Computed values

tetragonal lithium indate, (001) biaxial strain, ε = +1.2% | GGA-PBEsol (remark: doubtful) | hole conductivity effective mass (directional harmonic mean): 1.248 m₀
Zn<sub>4</sub>GeSiO<sub>8</sub> [I-4, #82] | GGA-PBE (remark: doubtful) | hole conductivity effective mass (directional harmonic mean): 2.792 m₀
ZrGeO<sub>4</sub> (zirconium orthogermanate) [I-4m2, #119] | GGA-PBEsol (remark: doubtful) | hole conductivity effective mass (directional harmonic mean): 5.438 m₀
Pb<sub>2</sub>ZrSnO<sub>6</sub> (lead zirconium tin oxide) [P4mm, #99] | GGA-PBEsol | hole conductivity effective mass (directional harmonic mean): 0.663 m₀
Zr<sub>3</sub>Si<sub>3</sub>N<sub>8</sub> [C2, #5] | GLLB-SC (remark: doubtful) | hole conductivity effective mass (directional harmonic mean): 1.881 m₀
Mg<sub>3</sub>ZnO<sub>4</sub> (magnesium zinc oxide) [P3m1, #156], (11-20) biaxial strain, ε = +3% | PBE+D4 | hole conductivity effective mass (directional harmonic mean): 1.024 m₀
SnSi<sub>4</sub>C<sub>5</sub> [P3m1, #156] | PBE+D3(BJ) | hole conductivity effective mass (directional harmonic mean): 0.610 m₀
Na<sub>3</sub>H<sub>6</sub>NbO<sub>7</sub> [R3, #146] | GGA-PBE (remark: doubtful) | hole conductivity effective mass (directional harmonic mean): 4.913 m₀
LaYHf<sub>2</sub>O<sub>7</sub> (lanthanum yttrium hafnium oxide) [Imma, #74], (100) biaxial strain, ε = +1% | GGA-PBEsol | hole conductivity effective mass (directional harmonic mean): 0.729 m₀ | strain energy E<sub>s</sub>: 2.671 meV atom⁻¹ | half-trace of the in-plane stress tensor (compression negative): 3.387 GPa
6H-carborundum [P6<sub>3</sub>mc, #186], +4.5% (0001) biaxial strain, out-of-plane dimension fixed | GFN1-xTB (tight binding) | hole conductivity effective mass (directional harmonic mean): 0.748 m₀ | strain energy E<sub>s</sub>: 67.47 meV atom⁻¹ | half-trace of the in-plane stress tensor (compression negative): 19.30 GPa; vs lab value: SiC (6H, P63mc): hole mass 1 m_e (p-type, Hall measurements)
HfZrO<sub>4</sub> (hafnium zirconate) [Pc, #7], (001) biaxial strain, ε = -1.5% | GLLB-SC (remark: doubtful) | hole conductivity effective mass (directional harmonic mean): 1.425 m₀
Ga<sub>3</sub>InAlN<sub>5</sub> (gallium indium aluminum nitride) [Cm, #8] | r²SCAN | hole conductivity effective mass (directional harmonic mean): 0.593 m₀
Sn<sub>4</sub>Ge<sub>2</sub>HfSiO<sub>16</sub> [Fmmm, #69], +2.4% shear, axes [001] and [010] | GGA-PBE | hole conductivity effective mass (directional harmonic mean): 1.984 m₀ | strain energy E<sub>s</sub>: 0.975 meV atom⁻¹ | shear stress: 1.153 GPa
PHF<sub>2</sub> [P2<sub>1</sub>2<sub>1</sub>2<sub>1</sub>, #19], (001) biaxial strain, ε = -0.75% | rev-vdW-DF2 (remark: doubtful) | hole conductivity effective mass (directional harmonic mean): 1.501 m₀
tetragonal BiOBr [P4/nmm], +1.5% uniaxial strain along [100] | rev-vdW-DF2 (remark: doubtful) | hole conductivity effective mass (directional harmonic mean): 1.179 m₀
ZnAl<sub>6</sub>SnN<sub>8</sub> (zinc aluminum tin nitride) [Pm, #6] | r2SCAN+D3(BJ) | hole conductivity effective mass (directional harmonic mean): 0.784 m₀
Rb<sub>2</sub>LiBiCl<sub>6</sub> (rubidium lithium bismuth chloride) [P4/mmm, #123] | PBEsol+D3(BJ) | hole conductivity effective mass (directional harmonic mean): 1.921 m₀
CsAuAgCl<sub>3</sub> (cesium gold silver chloride) [Ama2, #40] | BLYP (remark: doubtful) | hole conductivity effective mass (directional harmonic mean): 3.500 m₀
InI [Cmcm], +1.6% uniaxial strain along [010], other dimensions held | r2SCAN+D3(BJ) | hole conductivity effective mass (directional harmonic mean): 0.287 m₀
KPbCl3 [Pm-3m] | GGA-PBEsol | hole conductivity effective mass (directional harmonic mean): 0.172 m₀ | isotropic shear modulus μ (Hill approximation): 8.73 GPa | E<sub>VRH</sub>: 23.44 GPa | stiffness matrix element C11: 59.90 GPa | stiffness matrix element C12: 7.33 GPa | stiffness matrix element C44: 3.24 GPa
SnGe3HfSiN8 [Pm], -0.75% uniaxial strain along [100] | GGA-PBE (remark: doubtful) | hole conductivity effective mass (directional harmonic mean): 1.657 m₀
BaCaHf<sub>2</sub>O<sub>6</sub> (barium calcium hafnium oxide) [I4mm, #107] | DFT-LDA (remark: doubtful) | hole conductivity effective mass (directional harmonic mean): 1.452 m₀
quartz-type germanium(IV) oxide | LAK (remark: doubtful) | hole conductivity effective mass (directional harmonic mean): 4.883 m₀
kyawthuite (bismuth antimonate) [C2/c, #15], +3.6% shear, axes [010] and [001] | GGA-PBEsol (remark: doubtful) | hole conductivity effective mass (directional harmonic mean): 3.051 m₀
Y<sub>2</sub>O<sub>3</sub> (yttrium sesquioxide) [R-3c, #167], -2.4% (11-20) biaxial strain, out-of-plane dimension fixed | WC (remark: doubtful) | hole conductivity effective mass (directional harmonic mean): 1.637 m₀
Ge<sub>2</sub>S<sub>3</sub>Se, isolated sheet, fixed Sn<sub>2</sub>S<sub>3</sub>Se cell | GLLB-SC | hole conductivity effective mass (directional harmonic mean): 0.551 m₀
AuCl (aurous chloride), isolated sheet, biaxially strained in plane by +0.5% | SCAN (remark: doubtful) | hole conductivity effective mass (directional harmonic mean): 0.498 m₀
PbBi<sub>2</sub>SnO<sub>6</sub> (lead bismuth tin oxide) [R3, #146], (10-10) biaxial strain, ε = +2% | DFT-LDA | hole conductivity effective mass (directional harmonic mean): 1.360 m₀ | strain energy E<sub>s</sub>: 1.000 meV atom⁻¹ | half-trace of the in-plane stress tensor (compression negative): 0.695 GPa
Ba3Ti2SnO9 [P4/mmm] | r²SCAN | hole conductivity effective mass (directional harmonic mean): 1.245 m₀
beta-trisilicon tetranitride, (11-20) biaxial strain, ε = +0.75% | PBE+D3(BJ) | hole conductivity effective mass (directional harmonic mean): 0.987 m₀ | strain energy E<sub>s</sub>: 1.677 meV atom⁻¹ | half-trace of the in-plane stress tensor (compression negative): 3.352 GPa
Mg<sub>2</sub>CdZn<sub>2</sub>S<sub>5</sub> (magnesium cadmium zinc sulfide) [Imm2, #44] | r2SCAN+D3(BJ)-ATM | hole conductivity effective mass (directional harmonic mean): 0.675 m₀
MgZnGe<sub>2</sub>O<sub>6</sub> [R3, #146] | GGA-PBE | hole conductivity effective mass (directional harmonic mean): 2.130 m₀